DFT results

[GGA-PBE] β-Ge3N4 (P63/m), (0001) surface, 6.2 Å film: average distance from each atom to its closest neighbor = 1.796 Å, slab thickness between the outermost nuclei = 5.286 Å, minimum atomic pair distance r_min = 1.743 Å